DFT results

Crystal; Space group; System; Theory; Result
tetragonal Nb4Ta3; I4/mmm, no. 139; -1.6% biaxial strain in the (001) plane; r2SCAN+SOC; "density of states within about 0.2 eV of the Fermi energy 1.399 states/eV per atom; strain energy per atom 6.274 meV per atom; ⟨σ_∥⟩ (tension positive) -3.694 GPa"
rhombohedral BiAsSeTe2; R-3m, no. 166; on the lattice of BiSbSeTe2; LDA; density of states within about 0.2 eV of the Fermi energy 0.039 states/eV per atom